Computed values

Task: estimate the DD-PBE0 on HSE06 geometries result for a complex of Hf-site Sr and Hf-site Sr in polar orthorhombic HfO2 in Pca2_1 (charge 0, spin 1, about C1 symmetry, nucleus: O with 1 O at 2.07 Å and 4 Hf at 2.16 to 2.27 Å, 2.07 Å from the atom with the most spin) (remark: the electron may be partly the host's own).
Answer: isotropic ¹⁷O hyperfine coupling a -37.8 MHz, axial ¹⁷O hyperfine coupling b (A∥ = a + 2b) -28.1 MHz, quadrupole coupling eQVzz/h of ¹⁷O -5.48 MHz and net spin on the atom (in its Voronoi cell) 0.342 electrons